According to a learned potential, on slabs that it relaxed and DFT didn't, orthorhombic KCo2O4 (Pmmn) has a mean surface energy of the equilibrium shape, from slabs that a learned potential relaxed and DFT didn't of 0.94 J/m², a share of the equilibrium shape on its main form of face, from slabs that a learned potential relaxed and DFT didn't of 42 %, a flatness of the equilibrium shape, from slabs that a learned potential relaxed and DFT didn't of 1.57, an elongation of the equilibrium shape, from slabs that a learned potential relaxed and DFT didn't of 1.05 and a sphericity of the equilibrium shape, from slabs that a learned potential relaxed and DFT didn't of 0.86.
At the a learned potential, on slabs that it relaxed and DFT didn't level, cubic BaNbF7 (Pa-3) shows a mean surface energy of the equilibrium shape, from slabs that a learned potential relaxed and DFT didn't of 0.46 J/m², a share of the equilibrium shape on its main form of face, from slabs that a learned potential relaxed and DFT didn't of 89 %, a flatness of the equilibrium shape, from slabs that a learned potential relaxed and DFT didn't of 1, an elongation of the equilibrium shape, from slabs that a learned potential relaxed and DFT didn't of 1 and a sphericity of the equilibrium shape, from slabs that a learned potential relaxed and DFT didn't of 0.93.
According to a learned potential, on slabs that it relaxed and DFT didn't, rhombohedral TiTaC2 (R-3m) has a mean surface energy of the equilibrium shape, from slabs that a learned potential relaxed and DFT didn't of 2.12 J/m², a share of the equilibrium shape on its main form of face, from slabs that a learned potential relaxed and DFT didn't of 100 %, a flatness of the equilibrium shape, from slabs that a learned potential relaxed and DFT didn't of 1, an elongation of the equilibrium shape, from slabs that a learned potential relaxed and DFT didn't of 1 and a sphericity of the equilibrium shape, from slabs that a learned potential relaxed and DFT didn't of 0.81.
According to a learned potential, on slabs that it relaxed and DFT didn't, trigonal KHf12B16Bi7 (P3m1) has a mean surface energy of the equilibrium shape, from slabs that a learned potential relaxed and DFT didn't of 0.51 J/m², a share of the equilibrium shape on its main form of face, from slabs that a learned potential relaxed and DFT didn't of 79 %, a flatness of the equilibrium shape, from slabs that a learned potential relaxed and DFT didn't of 7.95, an elongation of the equilibrium shape, from slabs that a learned potential relaxed and DFT didn't of 1 and a sphericity of the equilibrium shape, from slabs that a learned potential relaxed and DFT didn't of 0.50.
At the a learned potential, on slabs that it relaxed and DFT didn't level, hexagonal Co6NbTe3 (P63/m) shows a mean surface energy of the equilibrium shape, from slabs that a learned potential relaxed and DFT didn't of 0.89 J/m², a share of the equilibrium shape on its main form of face, from slabs that a learned potential relaxed and DFT didn't of 32 %, a flatness of the equilibrium shape, from slabs that a learned potential relaxed and DFT didn't of 1, an elongation of the equilibrium shape, from slabs that a learned potential relaxed and DFT didn't of 1.51 and a sphericity of the equilibrium shape, from slabs that a learned potential relaxed and DFT didn't of 0.94.
According to a learned potential, on slabs that it relaxed and DFT didn't, NaBa3BiO6 (R-3c) has a mean surface energy of the equilibrium shape, from slabs that a learned potential relaxed and DFT didn't of 1.00 J/m², a share of the equilibrium shape on its main form of face, from slabs that a learned potential relaxed and DFT didn't of 43 %, a flatness of the equilibrium shape, from slabs that a learned potential relaxed and DFT didn't of 1, an elongation of the equilibrium shape, from slabs that a learned potential relaxed and DFT didn't of 1.14 and a sphericity of the equilibrium shape, from slabs that a learned potential relaxed and DFT didn't of 0.95.
At the a learned potential, on slabs that it relaxed and DFT didn't level, tetragonal BaCu2O2 (I41/amd) shows a mean surface energy of the equilibrium shape, from slabs that a learned potential relaxed and DFT didn't of 0.87 J/m², a share of the equilibrium shape on its main form of face, from slabs that a learned potential relaxed and DFT didn't of 35 %, a flatness of the equilibrium shape, from slabs that a learned potential relaxed and DFT didn't of 1.01, an elongation of the equilibrium shape, from slabs that a learned potential relaxed and DFT didn't of 1 and a sphericity of the equilibrium shape, from slabs that a learned potential relaxed and DFT didn't of 0.94.
According to a learned potential, on slabs that it relaxed and DFT didn't, monoclinic Cs2Au3Sb3 (C2) has a mean surface energy of the equilibrium shape, from slabs that a learned potential relaxed and DFT didn't of 0.24 J/m², a share of the equilibrium shape on its main form of face, from slabs that a learned potential relaxed and DFT didn't of 43 %, a flatness of the equilibrium shape, from slabs that a learned potential relaxed and DFT didn't of 1.45, an elongation of the equilibrium shape, from slabs that a learned potential relaxed and DFT didn't of 1.63 and a sphericity of the equilibrium shape, from slabs that a learned potential relaxed and DFT didn't of 0.82.
At the a learned potential, on slabs that it relaxed and DFT didn't level, alpha-aluminium sulphide shows a mean surface energy of the equilibrium shape, from slabs that a learned potential relaxed and DFT didn't of 0.68 J/m², a share of the equilibrium shape on its main form of face, from slabs that a learned potential relaxed and DFT didn't of 66 %, a flatness of the equilibrium shape, from slabs that a learned potential relaxed and DFT didn't of 1, an elongation of the equilibrium shape, from slabs that a learned potential relaxed and DFT didn't of 1.33 and a sphericity of the equilibrium shape, from slabs that a learned potential relaxed and DFT didn't of 0.94.
According to a learned potential, on slabs that it relaxed and DFT didn't, monoclinic Ca3PdSnO6 (C2/c) has a mean surface energy of the equilibrium shape, from slabs that a learned potential relaxed and DFT didn't of 1.17 J/m², a share of the equilibrium shape on its main form of face, from slabs that a learned potential relaxed and DFT didn't of 45 %, a flatness of the equilibrium shape, from slabs that a learned potential relaxed and DFT didn't of 1.3, an elongation of the equilibrium shape, from slabs that a learned potential relaxed and DFT didn't of 1.24 and a sphericity of the equilibrium shape, from slabs that a learned potential relaxed and DFT didn't of 0.91.
At the a learned potential, on slabs that it relaxed and DFT didn't level, tetragonal HgIn2SnP4 (I-42m) shows a mean surface energy of the equilibrium shape, from slabs that a learned potential relaxed and DFT didn't of 0.85 J/m², a share of the equilibrium shape on its main form of face, from slabs that a learned potential relaxed and DFT didn't of 26 %, a flatness of the equilibrium shape, from slabs that a learned potential relaxed and DFT didn't of 1.03, an elongation of the equilibrium shape, from slabs that a learned potential relaxed and DFT didn't of 1 and a sphericity of the equilibrium shape, from slabs that a learned potential relaxed and DFT didn't of 0.96.
At the a learned potential, on slabs that it relaxed and DFT didn't level, triclinic AlVMoO7 (P-1) shows a mean surface energy of the equilibrium shape, from slabs that a learned potential relaxed and DFT didn't of 0.54 J/m², a share of the equilibrium shape on its main form of face, from slabs that a learned potential relaxed and DFT didn't of 39 %, a flatness of the equilibrium shape, from slabs that a learned potential relaxed and DFT didn't of 1.48, an elongation of the equilibrium shape, from slabs that a learned potential relaxed and DFT didn't of 1.24 and a sphericity of the equilibrium shape, from slabs that a learned potential relaxed and DFT didn't of 0.84.
At the a learned potential, on slabs that it relaxed and DFT didn't level, AgTa2Se4 (Pmc21) shows a mean surface energy of the equilibrium shape, from slabs that a learned potential relaxed and DFT didn't of 0.77 J/m², a share of the equilibrium shape on its main form of face, from slabs that a learned potential relaxed and DFT didn't of 37 %, a flatness of the equilibrium shape, from slabs that a learned potential relaxed and DFT didn't of 1.54, an elongation of the equilibrium shape, from slabs that a learned potential relaxed and DFT didn't of 1.04 and a sphericity of the equilibrium shape, from slabs that a learned potential relaxed and DFT didn't of 0.89.
At the a learned potential, on slabs that it relaxed and DFT didn't level, cubic In4SnSe3S (Pa-3) shows a mean surface energy of the equilibrium shape, from slabs that a learned potential relaxed and DFT didn't of 0.69 J/m², a share of the equilibrium shape on its main form of face, from slabs that a learned potential relaxed and DFT didn't of 53 %, a flatness of the equilibrium shape, from slabs that a learned potential relaxed and DFT didn't of 1, an elongation of the equilibrium shape, from slabs that a learned potential relaxed and DFT didn't of 1 and a sphericity of the equilibrium shape, from slabs that a learned potential relaxed and DFT didn't of 0.95.
According to a learned potential, on slabs that it relaxed and DFT didn't, monoclinic Nd5GaGe2O13 (P21/m) has a mean surface energy of the equilibrium shape, from slabs that a learned potential relaxed and DFT didn't of 1.34 J/m², a share of the equilibrium shape on its main form of face, from slabs that a learned potential relaxed and DFT didn't of 17 %, a flatness of the equilibrium shape, from slabs that a learned potential relaxed and DFT didn't of 1.1, an elongation of the equilibrium shape, from slabs that a learned potential relaxed and DFT didn't of 1.11 and a sphericity of the equilibrium shape, from slabs that a learned potential relaxed and DFT didn't of 0.94.
At the a learned potential, on slabs that it relaxed and DFT didn't level, rh-indium sesquioxide shows a mean surface energy of the equilibrium shape, from slabs that a learned potential relaxed and DFT didn't of 1.62 J/m², a share of the equilibrium shape on its main form of face, from slabs that a learned potential relaxed and DFT didn't of 37 %, a flatness of the equilibrium shape, from slabs that a learned potential relaxed and DFT didn't of 1.05, an elongation of the equilibrium shape, from slabs that a learned potential relaxed and DFT didn't of 1 and a sphericity of the equilibrium shape, from slabs that a learned potential relaxed and DFT didn't of 0.96.
According to a learned potential, on slabs that it relaxed and DFT didn't, Ba3Ti2O5Br2 (I4/mmm) has a mean surface energy of the equilibrium shape, from slabs that a learned potential relaxed and DFT didn't of 0.37 J/m², a share of the equilibrium shape on its main form of face, from slabs that a learned potential relaxed and DFT didn't of 68 %, a flatness of the equilibrium shape, from slabs that a learned potential relaxed and DFT didn't of 4.34, an elongation of the equilibrium shape, from slabs that a learned potential relaxed and DFT didn't of 1 and a sphericity of the equilibrium shape, from slabs that a learned potential relaxed and DFT didn't of 0.66.
According to a learned potential, on slabs that it relaxed and DFT didn't, Cr3B5 (P-62m) has a mean surface energy of the equilibrium shape, from slabs that a learned potential relaxed and DFT didn't of 2.43 J/m², a share of the equilibrium shape on its main form of face, from slabs that a learned potential relaxed and DFT didn't of 99 %, a flatness of the equilibrium shape, from slabs that a learned potential relaxed and DFT didn't of 1.13, an elongation of the equilibrium shape, from slabs that a learned potential relaxed and DFT didn't of 1 and a sphericity of the equilibrium shape, from slabs that a learned potential relaxed and DFT didn't of 0.88.
At the a learned potential, on slabs that it relaxed and DFT didn't level, rhombohedral La5Ga12 (R-3m) (face: (0 0 1)) shows a mean surface energy of the equilibrium shape, from slabs that a learned potential relaxed and DFT didn't of 1.14 J/m², a share of the equilibrium shape on its main form of face, from slabs that a learned potential relaxed and DFT didn't of 33 %, a flatness of the equilibrium shape, from slabs that a learned potential relaxed and DFT didn't of 1.12, an elongation of the equilibrium shape, from slabs that a learned potential relaxed and DFT didn't of 1 and a sphericity of the equilibrium shape, from slabs that a learned potential relaxed and DFT didn't of 0.93.
According to a learned potential, on slabs that it relaxed and DFT didn't, CsCu2TaTe2S2 (Ama2) has a mean surface energy of the equilibrium shape, from slabs that a learned potential relaxed and DFT didn't of 0.35 J/m², a share of the equilibrium shape on its main form of face, from slabs that a learned potential relaxed and DFT didn't of 37 %, a flatness of the equilibrium shape, from slabs that a learned potential relaxed and DFT didn't of 1.72, an elongation of the equilibrium shape, from slabs that a learned potential relaxed and DFT didn't of 1.38 and a sphericity of the equilibrium shape, from slabs that a learned potential relaxed and DFT didn't of 0.85.
According to a learned potential, on slabs that it relaxed and DFT didn't, orthorhombic SrNiO3 (strontium nickelate) (Pnma) has a mean surface energy of the equilibrium shape, from slabs that a learned potential relaxed and DFT didn't of 1.08 J/m², a share of the equilibrium shape on its main form of face, from slabs that a learned potential relaxed and DFT didn't of 45 %, a flatness of the equilibrium shape, from slabs that a learned potential relaxed and DFT didn't of 1.07, an elongation of the equilibrium shape, from slabs that a learned potential relaxed and DFT didn't of 2.12 and a sphericity of the equilibrium shape, from slabs that a learned potential relaxed and DFT didn't of 0.86.
At the a learned potential, on slabs that it relaxed and DFT didn't level, trigonal Li5Ta6Se12 (P-31m) shows a mean surface energy of the equilibrium shape, from slabs that a learned potential relaxed and DFT didn't of 0.87 J/m², a share of the equilibrium shape on its main form of face, from slabs that a learned potential relaxed and DFT didn't of 48 %, a flatness of the equilibrium shape, from slabs that a learned potential relaxed and DFT didn't of 2.19, an elongation of the equilibrium shape, from slabs that a learned potential relaxed and DFT didn't of 1 and a sphericity of the equilibrium shape, from slabs that a learned potential relaxed and DFT didn't of 0.83.
At the a learned potential, on slabs that it relaxed and DFT didn't level, In2Se (P-3m1) shows a mean surface energy of the equilibrium shape, from slabs that a learned potential relaxed and DFT didn't of 0.38 J/m², a share of the equilibrium shape on its main form of face, from slabs that a learned potential relaxed and DFT didn't of 35 %, a flatness of the equilibrium shape, from slabs that a learned potential relaxed and DFT didn't of 1, an elongation of the equilibrium shape, from slabs that a learned potential relaxed and DFT didn't of 1.02 and a sphericity of the equilibrium shape, from slabs that a learned potential relaxed and DFT didn't of 0.97.
At the a learned potential, on slabs that it relaxed and DFT didn't level, tetragonal Sr2RuMoO8 (I-4) shows a mean surface energy of the equilibrium shape, from slabs that a learned potential relaxed and DFT didn't of 0.66 J/m², a share of the equilibrium shape on its main form of face, from slabs that a learned potential relaxed and DFT didn't of 54 %, a flatness of the equilibrium shape, from slabs that a learned potential relaxed and DFT didn't of 1.17, an elongation of the equilibrium shape, from slabs that a learned potential relaxed and DFT didn't of 1 and a sphericity of the equilibrium shape, from slabs that a learned potential relaxed and DFT didn't of 0.93.
At the a learned potential, on slabs that it relaxed and DFT didn't level, orthorhombic perovskite GdRhO3 shows a mean surface energy of the equilibrium shape, from slabs that a learned potential relaxed and DFT didn't of 2.07 J/m², a share of the equilibrium shape on its main form of face, from slabs that a learned potential relaxed and DFT didn't of 57 %, a flatness of the equilibrium shape, from slabs that a learned potential relaxed and DFT didn't of 1.01, an elongation of the equilibrium shape, from slabs that a learned potential relaxed and DFT didn't of 1.05 and a sphericity of the equilibrium shape, from slabs that a learned potential relaxed and DFT didn't of 0.93.
At the a learned potential, on slabs that it relaxed and DFT didn't level, cubic lutetium digermanate shows a mean surface energy of the equilibrium shape, from slabs that a learned potential relaxed and DFT didn't of 1.91 J/m², a share of the equilibrium shape on its main form of face, from slabs that a learned potential relaxed and DFT didn't of 88 %, a flatness of the equilibrium shape, from slabs that a learned potential relaxed and DFT didn't of 1, an elongation of the equilibrium shape, from slabs that a learned potential relaxed and DFT didn't of 1 and a sphericity of the equilibrium shape, from slabs that a learned potential relaxed and DFT didn't of 0.94.
According to a learned potential, on slabs that it relaxed and DFT didn't, tetragonal Pr2CoRu3Si4 (P-4m2) has a mean surface energy of the equilibrium shape, from slabs that a learned potential relaxed and DFT didn't of 2.16 J/m², a share of the equilibrium shape on its main form of face, from slabs that a learned potential relaxed and DFT didn't of 33 %, a flatness of the equilibrium shape, from slabs that a learned potential relaxed and DFT didn't of 1.35, an elongation of the equilibrium shape, from slabs that a learned potential relaxed and DFT didn't of 1 and a sphericity of the equilibrium shape, from slabs that a learned potential relaxed and DFT didn't of 0.96.
At the a learned potential, on slabs that it relaxed and DFT didn't level, thoreaulite (SnTa2O6) shows a mean surface energy of the equilibrium shape, from slabs that a learned potential relaxed and DFT didn't of 0.81 J/m², a share of the equilibrium shape on its main form of face, from slabs that a learned potential relaxed and DFT didn't of 39 %, a flatness of the equilibrium shape, from slabs that a learned potential relaxed and DFT didn't of 1.66, an elongation of the equilibrium shape, from slabs that a learned potential relaxed and DFT didn't of 1.01 and a sphericity of the equilibrium shape, from slabs that a learned potential relaxed and DFT didn't of 0.87.
At the a learned potential, on slabs that it relaxed and DFT didn't level, LiNbO3-type gallium iron oxide (R3c) shows a mean surface energy of the equilibrium shape, from slabs that a learned potential relaxed and DFT didn't of 1.68 J/m², a share of the equilibrium shape on its main form of face, from slabs that a learned potential relaxed and DFT didn't of 33 %, a flatness of the equilibrium shape, from slabs that a learned potential relaxed and DFT didn't of 1.14, an elongation of the equilibrium shape, from slabs that a learned potential relaxed and DFT didn't of 1 and a sphericity of the equilibrium shape, from slabs that a learned potential relaxed and DFT didn't of 0.96.
At the a learned potential, on slabs that it relaxed and DFT didn't level, monoclinic SrRh3O6 (C2/m) (face: (1 5 0)) shows a mean surface energy of the equilibrium shape, from slabs that a learned potential relaxed and DFT didn't of 1.04 J/m², a share of the equilibrium shape on its main form of face, from slabs that a learned potential relaxed and DFT didn't of 53 %, a flatness of the equilibrium shape, from slabs that a learned potential relaxed and DFT didn't of 2.49, an elongation of the equilibrium shape, from slabs that a learned potential relaxed and DFT didn't of 1.02 and a sphericity of the equilibrium shape, from slabs that a learned potential relaxed and DFT didn't of 0.80.
At the a learned potential, on slabs that it relaxed and DFT didn't level, cubic SrCdZn3Se5 (P213) (face: (2 1 1)) shows a mean surface energy of the equilibrium shape, from slabs that a learned potential relaxed and DFT didn't of 0.53 J/m², a share of the equilibrium shape on its main form of face, from slabs that a learned potential relaxed and DFT didn't of 72 %, a flatness of the equilibrium shape, from slabs that a learned potential relaxed and DFT didn't of 1, an elongation of the equilibrium shape, from slabs that a learned potential relaxed and DFT didn't of 1, a sphericity of the equilibrium shape, from slabs that a learned potential relaxed and DFT didn't of 0.94 and a share of the equilibrium shape on {211}, from slabs that a learned potential relaxed and DFT didn't of 3 %.
According to a learned potential, on slabs that it relaxed and DFT didn't, tetragonal LaGaSi (I41md) has a mean surface energy of the equilibrium shape, from slabs that a learned potential relaxed and DFT didn't of 1.16 J/m², a share of the equilibrium shape on its main form of face, from slabs that a learned potential relaxed and DFT didn't of 54 %, a flatness of the equilibrium shape, from slabs that a learned potential relaxed and DFT didn't of 1, an elongation of the equilibrium shape, from slabs that a learned potential relaxed and DFT didn't of 1.02 and a sphericity of the equilibrium shape, from slabs that a learned potential relaxed and DFT didn't of 0.94.